Simulation summary

At the HSE06 level, rocksalt rubidium chloride shows a calculated electronic band gap of 6.27 eV. Experimentally, it has a band gap of 8.2 eV (NaCl type).
According to HSE06@PBE, Li2MoO4 [Fd-3m] has a calculated electronic band gap of 5.80 eV.
According to HSE06@PBE, Hf1 S6 Sn1 Zr1 [P3m1, No. 156] ((0001) plane strained biaxially by +2%) has a calculated electronic band gap of 1.77 eV.
At the PBEsol level, 4H-cadmium telluride [P63mc, No. 186] shows a calculated electronic band gap of 0.69 eV. As measured, CdTe (phase not stated) has a band gap of 1.5 eV (bulk crystal).
At the r²SCAN+D3(BJ) level, Ag1 La1 O7 Ta2 [I-4m2, No. 119] shows a calculated electronic band gap of 1.63 eV.
At the r²SCAN level, tetragonal lead titanium oxide [P4mm, No. 99] ((001) plane strained biaxially by -1%) shows a calculated electronic band gap of 2.17 eV.
At the PBE+D3(BJ) level, Mo3 Nb1 S8 [P-6m2, No. 187] ((0001) plane strained biaxially by +1.5%) shows a calculated electronic band gap of 0.00 eV.
According to AM05, K1 O6 Ti2 Y1 [P4/mmm, No. 123] (P = 3 GPa) has a calculated electronic band gap of 1.56 eV.
At the HSE06@PBE level, Cd3 Se1 Te2 [P3m1, No. 156] shows a calculated electronic band gap of 1.07 eV.
According to r²SCAN, VTaC2 [P-6] has a calculated electronic band gap of 0.00 eV.
According to HSE06@PBE, Cl1 I1 Tl2 [R-3m, No. 166] (at the lattice parameters of K2ClI) has a calculated electronic band gap of 2.01 eV.
At the PBEsol level, willemite-II silicon nitride (applied [001]–[110] shear of +3.38%) shows a calculated electronic band gap of 3.70 eV. Experimentally, unstrained Si3N4 (amorphous) has a band gap of 5.0 eV (approximate value).
At the PBE level, TaMoC2 [P4/mmm] shows a calculated electronic band gap of 0.00 eV.
At the LDA (VWN) level, a 2D sheet of Cl2 Hf4 P2 S1 Se3 shows a calculated electronic band gap of 0.21 eV.
At the r²SCAN+D3(BJ) level, HfPtSe4 [P2/m] (+1% biaxial strain in the (100) plane, other dimensions held) shows a calculated electronic band gap of 0.42 eV.
At the HSEsol level, O6 Pb4 Zr1 [R-3c, No. 167] shows a calculated electronic band gap of 2.27 eV.